Computed values

compound, space group, case, method, remark, formation energy [eV]
HfTa5C5, "C2/m, monoclinic", "neutral Ta vacancy (V_{Ta}) (site 1 of 3), 33-atom cell, from the pure elements", hybrid DFT (HSE06), doubtful: it includes the strain energy of another functional's geometry, 3.97